Simulation summary

wurtzite GaN (P63mc), Mn on Ga's site next to Sc on Ga's site, charge +1, spin 3/2, about Cs symmetry, nucleus: Ga with 4 N at 1.93 to 2.01 Å, 3.2 Å from the atom with the most spin, mean of 2 alike | DD-PBE0 on HSE06 geometries | ⁶⁹Ga quadrupole coupling constant: 19.4 MHz | net spin within the atom's Voronoi cell: 0.007 electrons
beta-gallium sesquioxide, (Ca_Ga–Li_i) defect complex, charge +1, spin 1/2, on the Ga site with 6 O at a mean 2.00 Å, about C1 symmetry, nucleus: Ga with 6 O at 1.94 to 2.07 Å, 4.39 Å from the atom with the most spin | r²SCAN on HSE06 geometries | ⁶⁹Ga quadrupole coupling constant: 10.9 MHz | net spin within the atom's Voronoi cell: 0.000 electrons
MgO (magnesium monoxide) (Fm-3m), (B_Mg–Ga_Mg) defect complex, charge +1, spin 1/2, about Cs symmetry, nucleus: Ga with 6 O at 1.96 to 2.13 Å, part of the defect, 3.47 Å from the atom with the most spin | r²SCAN on HSE06 geometries (remark: this charge is never the stable one) | ⁶⁹Ga quadrupole coupling constant: -9.12 MHz | net spin within the atom's Voronoi cell: 0.000 electrons
InGaZnO4 (indium gallium zinc oxide) (P2/m), W_Ga defect, Ga and Zn ordered in rows, charge +2, spin 1/2, about Cs symmetry, nucleus: Ga with 4 O at 1.87 to 1.92 Å, 3.26 Å from the atom with the most spin | PBEsol on HSE06 geometries (remark: sensitive to the k-mesh) | ⁶⁹Ga quadrupole coupling constant: -10.8 MHz | net spin within the atom's Voronoi cell: 0.027 electrons